Calculated properties

r2SCAN+rVV10 gives Al₁₆Rh₇Sc₆ (211) in Fm3̄m, cubic a surface energy of 1.97 J/m².